Computed values

calcium hydride fluoride (P4/nmm)
functional: GAM
formation energy: -2.1 eV per atom

Au6BBi2 (Fm-3m)
functional: r2SCAN meta-GGA
formation energy: 0.2 eV per atom

Ta₂Fe₃Co (P6₃/mmc)
functional: r2SCAN meta-GGA
remark: doubtful: it includes the strain energy of another functional's geometry
formation energy: 0.0 eV per atom

Sc₄PtAg₃ (P4/mmm)
functional: DFT (PBEsol)
formation energy: -0.5 eV per atom

Mn₇Pb (Fm3̄m)
functional: DFT (PBEsol)
remark: doubtful
formation energy: 0.4 eV per atom

Sn₃ZrS₃Se₅ (Cm)
functional: TM
remark: doubtful: it includes the strain energy of another functional's geometry
formation energy: -0.7 eV per atom

YScN2 (R-3m)
functional: TPSS
formation energy: -1.9 eV per atom

TaSn3S6Se2 (Pm)
functional: DFT-LDA
remark: doubtful: it includes the strain energy of another functional's geometry
formation energy: -0.7 eV per atom

MnPt₄Ni₄ (I4/mmm)
functional: AM05
remark: doubtful: it includes the strain energy of another functional's geometry
formation energy: -0.1 eV per atom

W₂Ir₆SiGe₃ (I4mm)
functional: TM
remark: doubtful: it includes the strain energy of another functional's geometry
formation energy: -0.2 eV per atom

Pb2MgSe3 (Immm)
functional: PET-OMat-S (machine-learned potential)
formation energy: -0.7 eV per atom

InSb₂Se₄ (C2/m), ordered C2/m structure with 47% unlike-atom pairs
functional: rev-vdW-DF2
formation energy: -0.3 eV per atom